{"compound": "rhombohedral AgCu2Bi4", "space_group": "R-3m, no. 166", "system": "at 6 GPa", "method": "r2SCAN", "cell parameter a [Å]": 4.465, "c-axis length [Å]": 27.80, "density [g/cm^3]": 11.11, "mean nearest-neighbour distance [Å]": 2.746, "shortest Bi nearest-neighbour distance [Å]": 2.759, "longest Bi–X distance (X = first-shell neighbor) [Å]": 3.414}
{"compound": "monoclinic Mn2CoS2O4", "space_group": "Cm, no. 8", "system": "+0.8% uniaxial strain along [010]", "method": "HSE06", "remark": "doubtful", "spin polarization near EF [%]": 51.40}
{"compound": "monoclinic MoWPt4Si6", "space_group": "Pm, no. 6", "system": "-2% biaxial strain in the (001) plane", "method": "PBEsol", "mean atomic volume [Å³/atom]": 14.2}
{"compound": "rhombohedral Cd2HgZn2Te5", "space_group": "R3m, no. 160", "system": "R3m order with 40% unlike pairs", "method": "PBEsol", "mean atomic volume [Å³/atom]": 31.7}
{"compound": "orthorhombic Cd3Zn2S2Te3", "space_group": "Imm2, no. 44", "method": "PET-MAD-S 1.6 (machine-learned potential)", "lowest optical phonon frequency at Γ (imaginary shown as negative) [cm^-1]": 26.29}
{"compound": "C22H12Se4", "space_group": "P-1", "method": "r2SCAN+rVV10+SOC", "computed direct gap Eg,dir [eV]": 1.733}
{"compound": "monoclinic AuCl3", "space_group": "P21/c, no. 14", "system": "at 2 GPa", "method": "r2SCAN+D3(BJ)", "computed bandgap [eV]": 1.36}
{"compound": "trigonal MgCu2Zn3Si2", "space_group": "P3m1, no. 156", "method": "PET-OMat-S (machine-learned potential)", "lowest optical phonon frequency at Γ (imaginary shown as negative) [cm^-1]": 60.38}